Crystal; Symmetry; Case; Functional; Remark; ⁹¹Zr isotropic hyperfine coupling constant [MHz]
monoclinic ZrO2; P2_1/c; Nb_Zr-V_O complex, charge -1, spin 1, on the O site with 4 Zr at a mean 2.21 Å, about C1 symmetry, nucleus: Zr with 7 O at 2.05 to 2.29 Å, 3.43 Å from the atom with the most spin; r²SCAN on HSE06 geometries; "hardly checked against measurements for such a metal; the isotropic part is numerically unsure by about 3 MHz; the isotropic part lacks core polarization; in a test radical the isotropic part was over 25% off the all-electron value"; -3.73